Calculated properties

V4SnC3 (P63/mmc) | GGA-PBE | net moment: 0.00 μB/atom
Cs₂Hg₃I₈·H₂O (Cm, monoclinic) | r²SCAN+rVV10 | theoretical least direct gap: 1.99 eV
CaMn₂P₂ (P3̄m1, trigonal) | r²SCAN+rVV10 | volume: 19.3 Å³/atom
RbLa₂I₄Br (I4/mcm, tetragonal) | HSE06+D3 | theoretical least direct gap: 0.79 eV | density: 5.72 g/cm³
BeTe₂ (P4̄2₁m, tetragonal) | rev-vdW-DF2 | volume: 27.9 Å³/atom
CsNa₂TaS₄ (Ama2, orthorhombic) | r²SCAN+rVV10 | volume: 34.1 Å³/atom
Rb₂NaAsF₆ (Fm3̄m, cubic) | r2SCAN meta-GGA | theoretical band gap: 5.02 eV
Rb3TlSn4 (Ama2) | GGA-PBE | volume: 45.1 Å³/atom
Sc7Ni6Sb7 (I-4m2) | GGA-PBE | volume: 19.8 Å³/atom
CeCdF₆ (Pmn2₁, orthorhombic) | r2SCAN meta-GGA | density: 5.96 g/cm³ | energy above competing phases: -9 meV/atom | cohesive energy: 4.72 eV/atom
MnNiRuGa (F-43m) | r²SCAN+rVV10 | energy of formation: -0.35 eV/atom
CsLiCd₃O₄ (Pm, monoclinic), spin-restricted | r2SCAN meta-GGA | energy of formation: -1.33 eV/atom
Ag₂OsBr₆ (R3̄, rhombohedral) | r2SCAN meta-GGA | energy of formation: -0.34 eV/atom
Sc2RhAl3 (P63/mmc) | r2SCAN meta-GGA | largest atomic moment: 0.12 μB | magnetisation: 0.04 T | size of the spin polarisation at Fermi level: 20 % | lead of parallel spins over the best other order: 5 meV per magnetic atom
K₄ZnAs₂ (R3̄m, rhombohedral) | HSE06 hybrid DFT | net moment: 0.00 μB/atom
Cd₂ZrF₈ (I4̄2m, tetragonal) | r²SCAN0 | theoretical least direct gap: 8.64 eV | density: 5.34 g/cm³ | energy above competing phases: 14 meV/atom
Pt₂Sb (Cmc2₁, orthorhombic) | r2SCAN meta-GGA | density: 15.64 g/cm³ | cohesive energy: 4.87 eV/atom | states at Fermi level: 0.23 per eV per atom
LuCoBeSi (Cmc2₁, orthorhombic) | r2SCAN meta-GGA | density: 7.84 g/cm³ | energy above competing phases: 113 meV/atom | cohesive energy: 4.85 eV/atom | states at Fermi level: 0.69 per eV per atom
FePd₆Bi (Fm3̄m, cubic) | r2SCAN meta-GGA | net moment: 0.00 μB/atom
Cs₂PtPo₂ (Cmc2₁, orthorhombic), spin-restricted | r²SCAN+rVV10 | density: 7.06 g/cm³ | cohesive energy: 3.28 eV/atom
GdAl2Si2 (P-3m1) | r2SCAN meta-GGA | bulk modulus: 81 GPa
SrZrSe₃ (Pnma, orthorhombic) | r²SCAN+rVV10 | volume: 25.8 Å³/atom
LuFe₄Hf₃O₁₂ (P2₁/m, monoclinic) | r²SCAN+U | net moment: 0.00 μB/atom
AgAsSe2 (P21/c) | r2SCAN meta-GGA | energy of formation: -0.11 eV/atom; vs experiment: AgAsSe2 (phase not stated): formation enthalpy -54.4 kJ/mol (298 K, EMF)
MnHfTiO₅ (Cmc2₁, orthorhombic) | GGA-PBE | net moment: 0.00 μB/atom
Fr₂KSbCl₆ (Fm3̄m, cubic) | HSEsol | theoretical least direct gap: 4.13 eV | theoretical band gap with spin-orbit coupling: 3.99 eV | density: 3.92 g/cm³ | energy above competing phases: 13 meV/atom
TlBi₂O₄Br (P4/mmm, tetragonal) | HSE06 hybrid DFT | theoretical least direct gap: 2.99 eV
AcS (Fm3̄m, cubic) | r2SCAN meta-GGA | volume: 28.4 Å³/atom
CaPb₂Br₂F₄ (P4mm, tetragonal) | r²SCAN+rVV10 | density: 5.04 g/cm³ | cohesive energy: 4.15 eV/atom
Y₃SBr₇ (P3m1, trigonal) | r²SCAN+rVV10 | density: 4.00 g/cm³ | energy above competing phases: 28 meV/atom | cohesive energy: 4.56 eV/atom
Bi₂CoO₆ (P3̄1m, trigonal) | r²SCAN+U | net moment: 0.00 μB/atom
CsTlSn₂Te₆ (P1, triclinic) | HSE06 hybrid DFT | theoretical band gap: 1.49 eV